According to PBEsol ΔSCF on r²SCAN+rVV10 geometries, a surface Co atom (bonded to H and 9 Co, and to Si of the adsorbate; 0.1 Å above the adsorbate-free surface's top heavy atom; one of 2 alike) beside reacted SiH2Cl2 (split into Cl2Si (on Co) and 2 × H (on Co)) on clean Co(0001) (surface coverage 1.19 nm⁻²) (remark: its lab check passed, but had no case like this; other products may be lower; about the mean of a spin-split line) has a XPS chemical shift of Co 2p3/2 from the substrate component of 0.01 eV.

At the PBEsol ΔSCF on r²SCAN+rVV10 geometries level, a surface Co atom (bonded to H and 7 Si, and to Al of the adsorbate; 0.4 Å below the adsorbate-free surface's top heavy atom) beside reacted AlHMe2 (split into CH3Al (on Co and Si), H (on Co and Si) and CH3 (on Si)) on clean Si-Co-Si trilayer-terminated CoSi2(111) (surface coverage 0.91 nm⁻²) (remark: its lab check passed, but had no case like this; other products may be lower) shows a XPS chemical shift of Co 2p3/2 from the substrate component of -0.03 eV.